(11-20) NaLi4NBr2 surface (R-3m), t_film = 9.5 Å / MGGAC / electron affinity: 1.35 eV
(10-10) Zn6S5Se surface (P31m), t_film = 5.7 Å / r2SCAN+SOC / electron affinity: 3.25 eV
(010) ordered Sc2S0.5Te2.5 surface (C2/m), t_film = 7.8 Å / PBEsol / electron affinity: 4.54 eV
(010) K2PdF3Br surface (Amm2), t_film = 19.8 Å / HSE06 / electron affinity: 3.17 eV
ordered InTe0.5Se0.5 (P-3m1), 2D form, layer count 2 / HSEsol / electron affinity: 4.52 eV
(100) CdC4N2H4Cl2 surface (C2/m), t_film = 17.3 Å / PBEsol / electron affinity: 4.09 eV
(11-20) ordered Cd0.2Hg0.6Zn0.2Te surface (R3m), t_film = 9.1 Å / HSE06 / electron affinity: 3.87 eV
(100) ordered BeSn0.5Si0.5P2 surface (I-4), t_film = 13.1 Å / r²SCAN / electron affinity: 5.06 eV